DFT results

Q: What does r2SCAN+rVV10 give for La2AuGaSe5 [Cmc2_1, no. 36]?
A: The band center ε_4s − E_VBM of occupied Ga states is -7.05 eV, the per-atom electron population of the occupied Ga(4p) states is 1.7, the per-atom electron population of the occupied Se(4p) states is 4.6 and the band center ε_4p − E_VBM of occupied Se states is -2.56 eV.

Task: estimate the r2SCAN+rVV10 result for Cs2Pa2Se5 [Cmce, no. 64].
Answer: band center ε_4p − E_VBM of occupied Se states -3.11 eV

Q: What does r2SCAN+rVV10 give for RbGdCl4 [P2/c]?
A: The band center ε_3p − E_VBM of occupied Cl states is -1.27 eV.

Task: estimate the r2SCAN+rVV10 result for Ba3CeInS6 [R-3c, no. 167].
Answer: band center ε_5s − E_VBM of occupied In states -7.50 eV, per-atom electron population of the occupied In(5p) states 1.6, per-atom electron population of the occupied S(3p) states 5.1 and band center ε_3p − E_VBM of occupied S states -3.08 eV

Task: estimate the r2SCAN+rVV10 result for TlAgMgCl4 [P2_1/m, no. 11].
Answer: band center ε_3p − E_VBM of occupied Cl states -2.31 eV

Task: estimate the r2SCAN+rVV10 result for Rb2PoBr2Cl4 [I4/m, no. 87].
Answer: band center ε_3p − E_VBM of occupied Cl states -1.67 eV

Task: estimate the r2SCAN+rVV10 result for AcHI2 [R3m, no. 160].
Answer: band center ε_5p − E_VBM of occupied I states -1.16 eV

Q: What does r2SCAN+rVV10 give for CeHCl5 [C2/c, no. 15]?
A: The band center ε_3p − E_VBM of occupied Cl states is -1.19 eV.

Task: estimate the r2SCAN+rVV10 result for CaAgBiSe3 [P2_1/m, no. 11].
Answer: band center ε_4p − E_VBM of occupied Se states -2.42 eV

Task: estimate the DFT (r2SCAN) result for CsAlPH [P6_3mc, no. 186].
Answer: band center ε_1s − E_VBM of occupied H states -3.34 eV

Task: estimate the r2SCAN+rVV10 result for TlHgSbCl6 [P-31c].
Answer: band center ε_5s − E_VBM of occupied Sb states -7.35 eV, per-atom electron population of the occupied Sb(5p) states 1.9, per-atom electron population of the occupied Cl(3p) states 5.5 and band center ε_3p − E_VBM of occupied Cl states -2.63 eV

Q: What does r2SCAN+rVV10 give for AgPbI3 [Cmc2_1, no. 36]?
A: The band center ε_5p − E_VBM of occupied I states is -1.79 eV.

Task: estimate the r2SCAN+rVV10 result for Rb2PbCl6 [Fm-3m, no. 225].
Answer: band center ε_3p − E_VBM of occupied Cl states -1.12 eV

Task: estimate the r2SCAN+rVV10 result for Cs2Hg2ThI6 [C2/m].
Answer: band center ε_5f − E_VBM of occupied Th states -1.44 eV, per-atom electron population of the occupied I(5p) states 5.4 and band center ε_5p − E_VBM of occupied I states -1.85 eV

Task: estimate the r2SCAN+rVV10 result for Rb2Ag2USe4 [C2/m, no. 12].
Answer: band center ε_5f − E_VBM of occupied U states -0.81 eV, per-atom electron population of the occupied Se(4p) states 4.8 and band center ε_4p − E_VBM of occupied Se states -2.70 eV

Task: estimate the r2SCAN+rVV10 result for KInCl3 [P-3, no. 147].
Answer: band center ε_3p − E_VBM of occupied Cl states -1.86 eV